DFT results

- (101) face of alpha-cristobalite (SiO2) bearing 4.9 silicon-bonded CH3 groups per square nanometer, O atom (in O4Ru; bonded to Ru; one of 2 alike) of reacted RuO4 (turned into CH3O4Ru (with CH3 from the slab, on Si)), 0.61 nm⁻² coverage: r2SCAN ΔSCF on r2SCAN+rVV10 geometries (remark: its lab check passed, but had no case like this; other products may be lower; less sure, as electrons probably drifted into a level that the hole pulls down) O 1s binding energy (referenced to the vacuum level of the adsorbate-free surface, calibrated to one measured line) 536.93 eV, O 1s CLS relative to the substrate component 0.10 eV, relaxation contribution to the O 1s chemical shift with respect to the substrate peak -1.84 eV
- OH-terminated m-HfO2(-111) (terminal OH: 2.3 nm⁻², bridging OH: 2.3 nm⁻²), surface O atom (bonded to H and 3 Hf; donating an H bond to Cl; 1.2 Å below the adsorbate-free surface's top heavy atom) beside reacted WCl6 (split into Cl5W (on Hf and O) and Cl (on Hf)), 0.76 nm⁻² coverage: PBEsol ΔSCF on r2SCAN+rVV10 geometries (remark: its lab check passed, but had no case like this; other products may be lower) O 1s binding energy (referenced to the vacuum level of the adsorbate-free surface, calibrated to one measured line) 536.93 eV, O 1s CLS relative to the substrate component 1.59 eV
- hydroxylated wurtzite ZnO(0001) (5.6 bridging OH/nm²), surface O atom (bonded to Zn, and to Ta of the adsorbate; accepting an H bond from O; 0.6 Å above the adsorbate-free surface's top heavy atom) beside reacted TaCl5 (split into Cl4Ta (on O and Zn) and Cl (on Zn)), 0.92 nm⁻² coverage: PBEsol ΔSCF on r2SCAN+rVV10 geometries (remark: its lab check passed, but had no case like this; the slab has an unscreened polarization field; the slab's own field lowers the top's lines by roughly 0.2 eV against the substrate's; other products may be lower) O 1s binding energy (referenced to the vacuum level of the adsorbate-free surface, calibrated to one measured line) 533.83 eV, O 1s CLS relative to the substrate component 0.30 eV